At the r2SCAN meta-GGA level, Ba4TeSeH4 in Cmmm shows a mean distance from Se to its 20 nearest neighbours of 3.936 Å.